We ran RPBE + Boltzmann transport on CaAg2 in Imma (remark: the same calculation in r2SCAN missed its lab check) and found that its λ_a at 295 K, electron mean free path from (ρλ)_a/ρ_ph,a is 20.7 nm, its EMFP at 295 K, ∥ b (ρλ product / phonon-limited resistivity) is 17.7 nm, its electron mean free path λ along c at 295 K, from the ρλ product and the phonon-limited resistivity is 19.0 nm, its current-weighted electron MFP along a at 295 K is 21.4 nm, its b-axis electron mean free path at 295 K (current-weighted average) is 19.6 nm and its electron mean free path along [001], weighted by contribution to the current, at 295 K is 19.6 nm.